| Crystal | Symmetry | Method | Remark | Magnetization M [Bohr magnetons per atom] |
|---|---|---|---|---|
| rhombohedral NiGeSi₂ | R-3m, no. 166 | PBE | - | 0.00 |
| NaCoMoCl6 | P312 | r2SCAN+U | - | 0.00 |
| orthorhombic Co₃OCl₄ | I2₁2₁2₁, no. 24 | r2SCAN+U | - | 0.00 |
| tetragonal scheelite BiVO₄ | - | r2SCAN+U+rVV10 | - | 0.00 |
| K2CuCl4 | I4/mmm | r2SCAN | - | 0.00 |
| tetragonal scheelite TlReO₄ | - | PBE | - | 0.00 |
| tetragonal Sc₂ZrAs₂ | P4/mbm, no. 127 | r2SCAN | the magnetic order is undecided | 0.00 |
| hexagonal W₄AlC₅ | P6₃/mmc, no. 194 | PBE | - | 0.00 |
| orthorhombic Ba₂CaBi₂ | Cmc2₁, no. 36 | r2SCAN+rVV10 | - | 0.00 |
| SrBi2O4 | C2/m | r2SCAN+rVV10 | - | 0.00 |
| trigonal Mn₃Cl₂ | P-3m1, no. 164 | r2SCAN | the magnetic order is undecided | 0.00 |
| hexagonal Cs₃Se₂S | P-62m, no. 189 | r2SCAN+rVV10 | - | 0.00 |
| cubic CaIr | Pm-3m, no. 221 | r2SCAN | - | 0.00 |
| monoclinic Tl₃CdF₅ | C2/m, no. 12 | r2SCAN+rVV10 | - | 0.00 |
| monoclinic ordered Na₀.₂Li₀.₈F | C2/m, no. 12 | r2SCAN | - | 0.00 |
| monoclinic KSbP₂S₆ | P2₁, no. 4 | PBE | - | 0.00 |
| monoclinic Cs₂AgTaS₄ | C2, no. 5 | HSEsol | - | 0.00 |
| monoclinic Eu₂IBrF₂ | P2₁/m, no. 11 | r2SCAN+rVV10 | - | 2.33 |
| Nb₂InC MAX phase | - | r2SCAN | - | 0.00 |
| hexagonal YN | P6₃/mmc, no. 194 | PBE | - | 0.00 |
| cubic NaCu₃ZrS₄ | P-43m, no. 215 | r2SCAN+rVV10 | - | 0.00 |
| monoclinic Ba₂Fe₆O₁₁ | C2/m, no. 12 | r2SCAN+U | - | 0.00 |
| orthorhombic WCl₄ | Cmmm, no. 65 | r2SCAN | - | 0.00 |
| ZrOsP | P-62m | r2SCAN | - | 0.00 |
| tetragonal MgThSnBr₈ | I-4, no. 82 | optB86b-vdW | - | 0.00 |
| monoclinic LiY₄RhSi₄ | C2/m, no. 12 | r2SCAN | - | 0.16 |
| tetragonal TiSn₂O₄ | P4₂/mbc, no. 135 | r2SCAN+rVV10 | - | 0.00 |
| RbFeMo2O8 | P-3 | r2SCAN | - | 0.00 |
| cubic NbFe | Pm-3m, no. 221 | r2SCAN | - | 0.55 |
| orthorhombic Co₂Si₅O₁₂ | I222, no. 23 | r2SCAN+U | - | 0.00 |
| Gd5Au10Cd3In2 | I4/mmm | r2SCAN | - | 1.83 |
| tetragonal Ca₅Mn₄O₉ | I4/mmm, no. 139 | r2SCAN+U | - | 0.00 |